{"formula": "Ni1 S5 Ta1", "sg": "Cmcm, #63", "case": "T = 300 K", "xc": "r2SCAN+rVV10", "third- to second-order force ratio F_3/F_2 in percent at classical thermal displacements": 18, "four-phonon scattering as a percentage of all scattering of heat-carrying phonons": 6, "coherence contribution to lattice thermal conductivity in percent": 2}
{"formula": "NiPtO4", "sg": "Cmmm", "xc": "r2SCAN+U", "remark": "without LO-TO splitting", "ω_max(Γ) [cm⁻¹]": 702}
{"formula": "chalcopyrite silver gallium disulfide", "expt.": "Debye temperature 255 K (single crystal)", "xc": "r²SCAN", "max. phonon frequency [cm⁻¹]": 389, "highest LO phonon frequency at Γ [cm⁻¹]": 389, "average phonon frequency [cm⁻¹]": 194, "Debye temperature θ_D from the average phonon frequency [K]": 373, "maximum phonon gap [cm⁻¹]": 46, "energy of zero-point lattice vibrations [meV per atom]": 36.1}
{"formula": "BaCaPb", "sg": "Pnma", "xc": "r²SCAN", "static ε_r": 27.0}
{"formula": "MnVO4", "sg": "Imma", "xc": "r2SCAN+U", "minimum vanadium–oxygen bond distance d_min [angstrom]": 1.68, "minimum manganese–oxygen bond distance d_min [angstrom]": 1.91}
{"formula": "Cd2 P1 Sb3 Sn2", "sg": "C2, #5", "xc": "r2SCAN+rVV10", "cadmium phonon band centre [cm⁻¹]": 96, "tin phonon band centre [cm⁻¹]": 126, "antimony phonon band centre [cm⁻¹]": 120, "phosphorus phonon band centre [cm⁻¹]": 270}
{"formula": "Mg2 O4 Zr1", "sg": "C2/m, #12", "case": "T = 300 K", "xc": "r²SCAN", "third- to second-order force ratio F_3/F_2 in percent at classical thermal displacements": 15, "four-phonon scattering as a percentage of all scattering of heat-carrying phonons": 10, "coherence contribution to lattice thermal conductivity in percent": 3}
{"formula": "Ag1 Cu2 S4 Ta1", "sg": "P-42m, #111", "xc": "r²SCAN", "remark": "signs depend on the cell's orientation", "SHG coefficient d14 [pm/V]": -4.14}
{"formula": "RuIn3", "sg": "P42/mnm", "xc": "r²SCAN", "average longitudinal optical (LO) phonon energy [meV]": 23}
{"formula": "F6 Pd1 Zr1", "sg": "P-31c, #163", "xc": "r²SCAN", "average on-site force constant of Pd [N/m]": 219, "average on-site force constant of Zr [N/m]": 440, "average on-site force constant of F [N/m]": 119}
{"formula": "half-Heusler HfNiSi", "xc": "r²SCAN", "gravimetric heat capacity at constant volume (298 K) [J/g·K]": 0.253}
{"formula": "Mo1 S4 Se4 W3", "sg": "P3m1, #156", "case": "T = 600 K", "xc": "r2SCAN+rVV10", "κ-weighted median phonon group velocity for transport along the least conductive direction [km/s]": 1.3, "median phonon lifetime (heat-carrying modes, minimum-κ direction) [ps]": 100}